{"compound": "alpha-quartz germanium(IV) oxide", "system": "oxygen divacancy (V_O–V_O), charge +2, atom: O with 3 Ge at 1.88 to 1.92 Å, 1.9 Å from the defect", "method": "r2SCAN ΔSCF", "remark": "such values missed their lab check", "final-state relaxation contribution to the O 1s BE shift from the perfect-lattice value [eV]": -0.30}